Within DFT (PBEsol), a V_Sc× center (site 2 of 2) in tetragonal AlN4Sc3 [P4/mmm, tetragonal] (32-atom supercell, referenced to the pure elements) is found to have an E_f of 9.21 eV.